Calculated properties

O vacancy with 2 added F atoms near the amorphous Al2O3/amorphous In3GaZn2O8 interface, 0.4 Å into the amorphous In3GaZn2O8 from interface 1
functional: HISS
remark: one site in one model; a lower structure may be missing; not checked against measurements
total detachment energy of 2 F to free atoms, Fermi level at the valence band edge of amorphous In3GaZn2O8: 3.06 eV
energy required to remove 2 F as free atoms, with EF at the mid-gap of amorphous In3GaZn2O8: 6.25 eV
binding energy of 2 F relative to free atoms (positive = bound), with the Fermi level at the conduction band minimum of amorphous In3GaZn2O8: 9.43 eV